We ran DD-PBE0 on HSE06 geometries on Ir on Al's site in wurtzite AlN [P63mc] (charge +1, spin 1/2, about C1 symmetry, nucleus: Al with 4 N at 1.87 to 1.88 Å, 3.25 Å from the atom with the most spin) (remark: the sign means little, as η is near 1) and found that its quadrupole coupling eQVzz/h of ²⁷Al is 2.29 MHz.